Computed values

DFT (PBEsol) run on HfO2 (Pca21), -1.6% uniaxial strain along [010] finished: lowest ω_opt(Γ) (< 0 if imaginary) = 126.4 1/cm, ⟨ε∞⟩ = 5.078, static refractive index n(0) averaged over directions = 2.253 [measured: unstrained HfO2 (phase not stated): electronic permittivity = 4 (refractive index squared), refractive index = 1.95 (infrared)]
DFT (PBE) run on MoZrN2 (P4/mmm) finished: lowest ω_opt(Γ) (< 0 if imaginary) = -120.0 1/cm
DFT (PBEsol) run on θ-tantalum nitride (P-6m2), +2.4% strain applied along the [1-100] axis finished: lowest ω_opt(Γ) (< 0 if imaginary) = 507.0 1/cm
DFT (PBEsol) run on TiSiO4 (I41md) finished: lowest ω_opt(Γ) (< 0 if imaginary) = -77.27 1/cm
DFT (PBEsol) run on Li4PH (I41/a) finished: lowest ω_opt(Γ) (< 0 if imaginary) = 99.11 1/cm, ⟨ε∞⟩ = 6.704, static refractive index n(0) averaged over directions = 2.589
DFT (PBEsol) run on CaMg14Ta (P-6m2) finished: lowest ω_opt(Γ) (< 0 if imaginary) = 65.54 1/cm
DFT (PBEsol) run on Mg2SiO4 (P-3m1), +1.5% biaxial strain in the (10-10) plane finished: lowest ω_opt(Γ) (< 0 if imaginary) = 142.1 1/cm
SevenNet-0+D3(BJ) (machine-learned potential) run on MgSiNSb (P3m1) (remark: doubtful: it relaxed to a cell whose proportions differ from the given one's by over 8%) finished: lowest ω_opt(Γ) (< 0 if imaginary) = 95.55 1/cm
rVV10 run on GaAlAsSb (P3m1) finished: lowest ω_opt(Γ) (< 0 if imaginary) = 47.52 1/cm
PET-OMAD-S+D3(BJ) (machine-learned potential) run on InGa5Al2S8 (P3m1) finished: lowest ω_opt(Γ) (< 0 if imaginary) = 18.26 1/cm
DFT (PBE) run on Sn2GeSi5 (Cm) finished: lowest ω_opt(Γ) (< 0 if imaginary) = 64.89 1/cm
MACE-MPA-0 (machine-learned potential) run on ordered In0.5Ga0.5P (P3m1) finished: lowest ω_opt(Γ) (< 0 if imaginary) = 48.51 1/cm
PET-OMat-S (machine-learned potential) run on Ru2PtNi (Cmmm) finished: lowest ω_opt(Γ) (< 0 if imaginary) = 65.93 1/cm
PET-MAD-S 1.6 (machine-learned potential) run on CsAgF2 (P4/mmm) finished: lowest ω_opt(Γ) (< 0 if imaginary) = -181.6 1/cm
PET-MAD-S 1.6 (machine-learned potential) run on 2H-Si0.5Ge0.5, -2% strain applied along the [1-100] axis finished: lowest ω_opt(Γ) (< 0 if imaginary) = 81.42 1/cm
PET-MAD-S 1.6 (machine-learned potential) run on In8P3As2Sb3 (P3m1) finished: lowest ω_opt(Γ) (< 0 if imaginary) = 20.35 1/cm
MACE-MPA-0 (machine-learned potential) run on Pb2HfSnO6 (P4mm) finished: lowest ω_opt(Γ) (< 0 if imaginary) = -61.16 1/cm
DFT (PBE) run on ordered InAs0.5Sb0.5 (P3m1), (0001) plane strained biaxially by +3% finished: lowest ω_opt(Γ) (< 0 if imaginary) = 31.45 1/cm
PET-OMAD-S+D3(BJ) (machine-learned potential) run on ordered InP0.6As0.4 (Imm2) finished: lowest ω_opt(Γ) (< 0 if imaginary) = 44.33 1/cm
PET-OMAD-S (machine-learned potential) run on boron nitride, freestanding sheet finished: lowest ω_opt(Γ) (< 0 if imaginary) = 764.7 1/cm
PET-OMAD-S (machine-learned potential) run on GeSi3 (R3m), at 2 GPa finished: lowest ω_opt(Γ) (< 0 if imaginary) = 79.97 1/cm
DFT (PBEsol) run on GaAl2PAs2 (Cm) finished: lowest ω_opt(Γ) (< 0 if imaginary) = 84.20 1/cm
MACE-MPA-0 (machine-learned potential) run on NbMo2 (Fmmm) finished: lowest ω_opt(Γ) (< 0 if imaginary) = 140.8 1/cm
DFT (PBEsol) run on lead telluride, freestanding sheet finished: lowest ω_opt(Γ) (< 0 if imaginary) = 34.55 1/cm